{"compound": "elementary step NH3* + Cl* → NH2* + HCl* on Ir(111)", "method": "rev-vdW-DF2", "TS N···H distance (bond cleavage) [angstrom]": 1.65, "length of the forming H-Cl bond in the transition state [angstrom]": 1.42, "ν_imag of the transition state (magnitude, slab frozen) [cm^-1]": 524, "net charge on the adsorbate at the saddle point (Bader partitioning) [e]": -0.23, "ΔZPE‡ (forward) [eV]": -0.19}
{"compound": "reaction NH3* → NH2* + H* on Ru(0001) precovered with 0.6 cymene per nm²", "system": "1.59 nm² cell, cymene: p-cymene", "method": "rev-vdW-DF2", "TS N···H distance (bond cleavage) [angstrom]": 1.56, "ν_imag of the transition state (magnitude, slab frozen) [cm^-1]": 1142, "net charge on the adsorbate at the saddle point (Bader partitioning) [e]": -0.27, "ΔZPE‡ (forward) [eV]": -0.25}
{"compound": "oxygen-assisted abstraction N2H4* + O* → NH2NH* + OH* on Mo(110) precovered with 6.2 O per nm²", "system": "cell cross-section 1.12 nm^2", "method": "rev-vdW-DF2", "TS N···H distance (bond cleavage) [angstrom]": 1.39, "length of the forming H-O bond in the transition state [angstrom]": 1.21, "ν_imag of the transition state (magnitude, slab frozen) [cm^-1]": 1281, "net charge on the adsorbate at the saddle point (Bader partitioning) [e]": -1.02, "ΔZPE‡ (forward) [eV]": -0.16}
{"compound": "the reaction Ta(N(CH3)2)3(NH3)* → Ta(N(CH3)2)3(NH2)* + H* on N-terminated ε-TaN(10-11)", "method": "rev-vdW-DF2", "TS N···H distance (bond cleavage) [angstrom]": 1.36, "ν_imag of the transition state (magnitude, slab frozen) [cm^-1]": 1049, "net charge on the adsorbate at the saddle point (Bader partitioning) [e]": -0.09, "ΔZPE‡ (forward) [eV]": -0.19}
{"compound": "surface reaction NH2NH(ads) → NH2N(ads) + H(ads) on the Mo/N-terminated (001) plane of β-Mo2N", "method": "rev-vdW-DF2", "TS N···H distance (bond cleavage) [angstrom]": 1.48, "ν_imag of the transition state (magnitude, slab frozen) [cm^-1]": 1255, "net charge on the adsorbate at the saddle point (Bader partitioning) [e]": -0.76, "ΔZPE‡ (forward) [eV]": -0.19}
{"compound": "reaction Ti(CH3CH(CH3)O)(NH)* → Ti(CH3CH(CH3)OH)N* on N/Ti-terminated TiN(100)", "method": "rev-vdW-DF2", "TS N···H distance (bond cleavage) [angstrom]": 1.41, "length of the forming O-H bond in the transition state [angstrom]": 1.19, "ν_imag of the transition state (magnitude, slab frozen) [cm^-1]": 1247, "net charge on the adsorbate at the saddle point (Bader partitioning) [e]": -0.13, "ΔZPE‡ (forward) [eV]": -0.08}
{"compound": "reaction Hf(N(CH3)2)2(NH2)* → Hf(N(CH3)2)2(NH)* + H* on Hf/N-terminated HfN(100)", "method": "rev-vdW-DF2", "remark": "the barrier may be too low, as DFT didn't follow the whole path", "TS N···H distance (bond cleavage) [angstrom]": 1.30, "ν_imag of the transition state (magnitude, slab frozen) [cm^-1]": 1214, "net charge on the adsorbate at the saddle point (Bader partitioning) [e]": -0.70, "ΔZPE‡ (forward) [eV]": -0.16}
{"compound": "NH2NH* → NH2N* + H* on W(110)", "method": "rev-vdW-DF2", "TS N···H distance (bond cleavage) [angstrom]": 1.40, "ν_imag of the transition state (magnitude, slab frozen) [cm^-1]": 1328, "net charge on the adsorbate at the saddle point (Bader partitioning) [e]": -0.76, "ΔZPE‡ (forward) [eV]": -0.20}
{"compound": "NH* → H* + N* on NH-precovered Rh(111) (6.0 NH/nm²)", "system": "cell cross-section 1.01 nm^2", "method": "rev-vdW-DF2", "remark": "the layer rearranges into a higher form than its reference, and a lower one may exist", "TS N···H distance (bond cleavage) [angstrom]": 1.50, "ν_imag of the transition state (magnitude, slab frozen) [cm^-1]": 1054, "net charge on the adsorbate at the saddle point (Bader partitioning) [e]": -0.58, "ΔZPE‡ (forward) [eV]": -0.16}